First-principles data

| Compound | System | Method | Remark | Result |
|---|---|---|---|---|
| V_O with added H near the a-HfO$_{2}$/a-InGaZn$_{4}$O$_{7}$ interface | 0.2 Å into the a-HfO$_{2}$ from interface 1 | HISS | one site in one model; one charge is only metastable; the passivant doesn't stay bonded at the defect; includes a wider rearrangement of the stack; the same calculation in HSE06 missed its lab check | thermodynamic transition level ε(+3/+1) relative to the valence band maximum of amorphous InGaZn$_{4}$O$_{7}$ 4.01 eV |
| hydrogen interstitial close to the amorphous Al$_{2}$O$_{3}$/amorphous InGaZn$_{4}$O$_{7}$ interface | 2.1 Å inside a-InGaZn$_{4}$O$_{7}$ from interface 2, O coordination number 1 (q = +1) and 1 (q = -1) | HISS | one site in one model; one charge is only metastable; the glass itself may hold the carrier; includes a wider rearrangement of the stack; the H stays a proton, with its electrons on the stack's own atoms; not converged with the cell's size; its depth differs with its charge; the same calculation in HSE06 missed its lab check | thermodynamic transition level ε(+1/-1) relative to the valence band maximum of amorphous InGaZn$_{4}$O$_{7}$ 3.65 eV |